Within a mean-field microkinetic model on rev-vdW-DF2 (worse than guessing on published processes), Ru grown by thermal ALD on Ru(0001) with the Ru(chd)(CO)3/O3/H2 sequence (doses: 10 Pa for 2 s then 100 Pa for 10 s then 100 Pa for 10 s, with 5 s purges, chd: 1,3-cyclohexadiene) (remark: this model missed its lab check; the model has no sink for the precursor's carbon, so any that stays limits growth; rests on which adsorbates are assumed to crowd each other; the precursor may go on decomposing, so the real window may end far lower; the film may be impure; by-products leave only because the model's crowding weakens their binding) is found to have a lower limit of the ALD temperature window (scanned from 50 to 400 °C) of 75 °C.
thermal ALD of Ni on Ni(111) from Ni(tmeda)Cl2, then O3, then H2 (doses: 10 Pa for 2 s then 100 Pa for 10 s then 100 Pa for 10 s, with 5 s purges, tmeda: tetramethylethylenediamine) was studied in a mean-field microkinetic model on RPBE//rev-vdW-DF2 (worse than guessing on published processes) (remark: this model missed its lab check; the model has no sink for the precursor's carbon, so any that stays limits growth; the precursor may be bound too weakly, as this method favours another spin), where its lower limit of the ALD temperature window (scanned from 50 to 400 °C) equals 325 °C.
thermal ALD of TiN on N/Ti-terminated TiN(100) using Ti(C6H6)2 and then N2H4 (doses: 10 Pa for 2 s then 100 Pa for 10 s, with 5 s purges) was studied in a mean-field microkinetic model on rev-vdW-DF2 (worse than guessing on published processes) (remark: this model missed its lab check; the model lacks some of a nitride's states, so a lack of growth may be false; growth from the precursor alone may be false; the model has no sink for the precursor's carbon, so any that stays limits growth; the precursor may go on decomposing, so the real window may end far lower; near this end, the lack of growth may be false, as a ligand can't leave in the model), where its lower limit of the ALD temperature window (scanned from 50 to 400 °C) equals 325 °C.
Within a mean-field microkinetic model on r²SCAN+rVV10//rev-vdW-DF2 (worse than guessing on published processes), Mo deposition on a Mo(321) substrate by thermal ALD with sequential exposures to Mo(η6-ethylbenzene)2 and H2O (doses: 10 Pa for 2 s then 100 Pa for 10 s, with 5 s purges, PhEt: ethylbenzene) (remark: this model missed its lab check; every site acts as a step edge in the model; the precursor already loosens a ligand as it lands; the model has no sink for the precursor's carbon, so any that stays limits growth; saturation is unsure, as dense layers rebuild the surface) is found to have a lower limit of the ALD temperature window (scanned from 50 to 400 °C) of 375 °C.